First-principles data

We ran PBE0-D3(BJ)//ωB97X-D3(BJ) on dissociative ionization of gaseous CF3CH2CH3 into CF3CH2CH2 + H⁺ + 2 e⁻ by electron impact (parent molecule: 1,1,1-trifluoropropane) and found that its thermochemical threshold at 0 K is 17.84 eV.

We ran PBE0-D3(BJ)//ωB97X-D3(BJ) on the reaction In(O)H(g) + e⁻ → InH⁻(g) + O(g) (remark: not checked against measurements) and found that its thermochemical threshold at 0 K is 2.87 eV.

When the gas-phase dissociative electron attachment e⁻ + Ge(O)H → GeO⁻ + H is calculated with r2SCAN-D4//ωB97X-D3(BJ) (remark: not checked against measurements), the thermochemical threshold at 0 K is 0.46 eV.

When electron-impact dissociative attachment of SiFCl gas forming SiCl and F⁻ is calculated with PBE0-D3(BJ)//ωB97X-D3(BJ) (remark: not checked against measurements), the thermochemical threshold at 0 K is 2.91 eV.

When the gas-phase dissociative electron attachment e⁻ + ZrCl3(NEtMe) → ZrCl3⁻ + NEtMe is calculated with r2SCAN-D4//ωB97X-D3(BJ) (remark: not checked against measurements; a ground state's spin is unsure), the thermochemical threshold at 0 K is 2.42 eV.

We ran B2GP-PLYP-D3(BJ)//ωB97X-D3(BJ) on the gas-phase dissociative ionization e⁻ + GeBrI → GeI + Br⁺ + 2 e⁻ (remark: not checked against measurements) and found that its thermochemical threshold at 0 K is 15.03 eV.

We ran PBE0-D3(BJ)//ωB97X-D3(BJ) on dissociative ionization of gaseous GaFCl2 into GaCl2 + F⁺ + 2 e⁻ by electron impact (remark: not checked against measurements) and found that its thermochemical threshold at 0 K is 22.42 eV.

When gas-phase GeH3⁺ production via e⁻ + GeH3(NCO) → GeH3⁺ + NCO + 2e⁻ is calculated with r2SCAN-D4//ωB97X-D3(BJ) (remark: not checked against measurements), the thermochemical threshold at 0 K is 12.14 eV.

When the Cl⁻ + IrBr2⁺ ion-pair channel of gas-phase IrClBr2 under electron impact is calculated with CCSD(T)//ωB97X-D3(BJ) (remark: not checked against measurements; a ground state's spin is unsure), the thermochemical threshold at 0 K is 8.63 eV.

When the gas-phase dissociative ionization e⁻ + SiH3Et → SiH2Et + H⁺ + 2 e⁻ is calculated with r2SCAN-D4//ωB97X-D3(BJ) (remark: not checked against measurements), the thermochemical threshold at 0 K is 17.34 eV.

We ran r2SCAN-D4//ωB97X-D3(BJ) on dissociative ionization of gaseous CoCl(CO)2 by electron impact to give CoCl(CO) + CO⁺ + 2 e⁻ (remark: not checked against measurements) and found that its thermochemical threshold at 0 K is 15.09 eV.

When the gas-phase ion-pair formation e⁻ + CF2=CFCH=CH2 → CH2CHCFCF⁺ (rearranged) + F⁻ + e⁻ (parent molecule: 1,1,2-trifluoro-1,3-butadiene) is calculated with PBE0-D3(BJ)//ωB97X-D3(BJ) (remark: not checked against measurements), the thermochemical threshold at 0 K is 9.06 eV.